- beta-silicon nitride, C_Si-Ti_Si, in the q = -2 charge state: r2SCAN (remark: such values missed their lab check; the ground state's spin is unsure) initial-state N 1s binding-energy shift from the perfect crystal (one atom 1.3 Å from the defect's centre) -1.01 eV, initial-state N 1s binding-energy shift from the perfect crystal (one atom 2.1 Å from the defect's centre) -0.62 eV, initial-state N 1s binding-energy shift from the perfect crystal (one atom 2.2 Å from the defect's centre) -1.84 eV, initial-state Si 2p binding-energy shift from the perfect crystal (one atom 2.4 Å from the defect's centre) -1.39 eV, initial-state N 1s binding-energy shift from the perfect crystal (one atom 2.4 Å from the defect's centre) -0.31 eV, initial-state N 1s binding-energy shift from the perfect crystal (one atom 2.6 Å from the defect's centre) -0.49 eV
- gallium(III) nitride (GaN), Ca_Ga-H_i, in the q = 0 charge state: r2SCAN (remark: such values missed their lab check) initial-state N 1s binding-energy shift from the perfect crystal (one atom 0.6 Å from the defect's centre) 0.55 eV, initial-state N 1s binding-energy shift from the perfect crystal (one atom 3.1 Å from the defect's centre) 0.31 eV, initial-state N 1s binding-energy shift from the perfect crystal (one atom 3.2 Å from the defect's centre) -0.89 eV, initial-state N 1s binding-energy shift from the perfect crystal (mean over 2 atoms 3.3 Å from the defect's centre, the lower in value of 2 sorts there) -0.99 eV, initial-state N 1s binding-energy shift from the perfect crystal (mean over 3 atoms 3.3 Å from the defect's centre, the higher in value of 2 sorts there) 0.11 eV, initial-state N 1s binding-energy shift from the perfect crystal (one atom 3.4 Å from the defect's centre) 0.11 eV
- aluminum nitride (AlN), Ga_Al-Ge_Al, in the q = +1 charge state: r2SCAN (remark: such values missed their lab check) initial-state N 1s binding-energy shift from the perfect crystal (one atom 1.1 Å from the defect's centre) 1.52 eV, initial-state N 1s binding-energy shift from the perfect crystal (one atom 2.0 Å from the defect's centre) 1.42 eV, initial-state N 1s binding-energy shift from the perfect crystal (mean over 2 atoms 2.5 Å from the defect's centre) 0.66 eV, initial-state N 1s binding-energy shift from the perfect crystal (mean over 2 atoms 3.0 Å from the defect's centre) 1.38 eV, initial-state N 1s binding-energy shift from the perfect crystal (one atom 3.3 Å from the defect's centre) 0.64 eV, initial-state N 1s binding-energy shift from the perfect crystal (one atom 4.4 Å from the defect's centre) 0.48 eV
- h-BN [P63/mmc], Al on B's site next to B on N's site, at the measured lattice, charge +2: r2SCAN (remark: such values missed their lab check) initial-state N 1s binding-energy shift from the perfect crystal (one atom 1.7 Å from the defect's centre, the lower in value of 2 sorts there) 2.36 eV, initial-state N 1s binding-energy shift from the perfect crystal (one atom 1.7 Å from the defect's centre, the higher in value of 2 sorts there) 2.74 eV, initial-state N 1s binding-energy shift from the perfect crystal (one atom 2.6 Å from the defect's centre) 1.75 eV, initial-state N 1s binding-energy shift from the perfect crystal (one atom 2.7 Å from the defect's centre) 3.31 eV, initial-state N 1s binding-energy shift from the perfect crystal (one atom 3.0 Å from the defect's centre) 2.94 eV, initial-state N 1s binding-energy shift from the perfect crystal (one atom 3.2 Å from the defect's centre) 1.70 eV